We ran CCSD(T)//ωB97X-D3(BJ) on the gas-phase dissociative electron attachment e⁻ + SnEtCl → SnCl + C2H5⁻ (remark: not checked against measurements) and found that its 0 K thermochemical threshold energy is 2.42 eV.